Simulation summary

- Ti2BC in C2/m, (10-1) surface: DFT (r2SCAN) electron work function 3.77 eV
- YNiO3 in Pnma, (001) surface: DFT (r2SCAN) electron work function 5.54 eV